Crystal  Space group  Case  Functional  Remark  Result
Hf2Se3S  P-3m1  electrons  r2SCAN + SOC  The undoped crystal's own electrons and holes change the coefficient by 10 μV/K or more up to 10¹⁸ per cm³ at 600 K and up to 10¹⁹ at 900 K, and the second set's often at heavier doping and lower temperature too. Those values hang on the gap, and on giving electrons and holes the same relaxation time. r2SCAN usually makes a gap too narrow. HSE06 gives these bands a gap of 1.05 eV  (PF/τ)_max (300 K, abs(S) ≥ 100 μV/K) 11 ×10¹⁰ W/(m K² s)
orthorhombic MgZnSnO4  #74  conduction-band electrons  r2SCAN + SOC  -  (PF/τ)_max (300 K) 2.2 ×10¹⁰ W/(m K² s); (PF/τ)_max (600 K) 6.0 ×10¹⁰ W/(m K² s); (PF/τ)_max (900 K) 11 ×10¹⁰ W/(m K² s)
tetragonal Li2TeO4  #91  conduction-band electrons  HSE06 + SOC  -  (PF/τ)_max (300 K) 3.2 ×10¹⁰ W/(m K² s); (PF/τ)_max (600 K) 8.4 ×10¹⁰ W/(m K² s); (PF/τ)_max (900 K) 15 ×10¹⁰ W/(m K² s)
cubic Pb2ScTaO6  -  hole-type charge carriers  r2SCAN + SOC  -  (PF/τ)_max (300 K) 34 ×10¹⁰ W/(m K² s); (PF/τ)_max (600 K) 80 ×10¹⁰ W/(m K² s); (PF/τ)_max (900 K) 110 ×10¹⁰ W/(m K² s)